First-principles data

Al on Hf's site next to Y on Hf's site in HfO2 in Pca21 (charge -1, spin 1/2, about C1 symmetry, nucleus: Hf with 7 O at 2.02 to 2.29 Å, 2.29 Å from the atom with the most spin) was studied in r2SCAN on HSE06 geometries (remark: this charge is never the stable one; the electron may be partly the host's own; the isotropic part lacks core polarization), where its isotropic component of the ¹⁷⁷Hf hyperfine tensor equals -9.39 MHz and its ¹⁷⁷Hf dipolar HFC A$_{dip}$ (A∥ = A$_{iso}$ + 2A_dip) equals -0.26 MHz.